Computed values

melilite-type Pb2ZnSi2O7 was studied in r2SCAN, where its electron band mass equals 0.40 m_e.

CaGe2P2 [R-3m, No. 166] was studied in r²SCAN+rVV10, where its formation energy per atom equals -0.50 eV/atom.

Within r²SCAN+rVV10, BaPbO2 [Pbcm, No. 57] is found to have a volume per atom of 21.1 Å^3/atom.

Within PBEsol, Si: silicon with 3 As added and 2 Si removed, in charge state +2, structure 0465dd is found to have an energy relative to the initial configuration of -0.89 eV.